Computed values

r2SCAN+rVV10 predicts that a surface O atom (bonded to 3 In, and to Ga of the adsorbate; 0.4 Å below the adsorbate-free surface's top heavy atom) beside the adsorbed product of the step O-H* + GaEt3 → O-GaEt2* + C2H6 on surface-hydroxylated bixbyite-structured In₂O₃(111) bearing 3.4 bridge-bonded OH per nm² (θ = 0.56 nm⁻²) (remark: the product may have lower forms) has a shortest bond length O-In of 2.16 Å, a longest bond length O-In of 2.32 Å and a bond length O-Ga (to the adsorbate) of 1.93 Å.